Simulation summary

With MACE-MPA-0+D3(BJ) (machine-learned potential), we obtain for orthorhombic Sb2Se3 (ε_biax = +3% in the (100) plane, all other strains zero) an energy relative to the unstrained cell of 10.61 meV/atom and a mean in-plane stress, positive in tension of 1.945 GPa.
With PBE+D3(BJ), we obtain for AlB5N6 (P-62m, hexagonal) (biaxial ε_∥ = +1.5%, (0001) plane) an energy relative to the unstrained cell of 12.04 meV/atom and a mean in-plane stress, positive in tension of 14.12 GPa.